## a-HfO$_{2}$ with F coverage of 6.7 nm⁻², surface Hf atom (bonded to 3 O and 3 F, and to As of the adsorbate; 2.7 Å below the adsorbate-free surface's top heavy atom) beside intact adsorbed AsH3, adsorbed at an areal density of 0.84/nm²
HSE06 ΔSCF on r²SCAN+rVV10 geometries results
remark: its lab check passed, but had no case like this; one small patch, and a learned potential made the glass; the surface is metastable, as it has a lower form; a bond of the surface opens; less sure for a transition metal in a compound
binding energy offset of the hafnium 4f7/2 photoemission peak from the substrate's own peak: 0.63 eV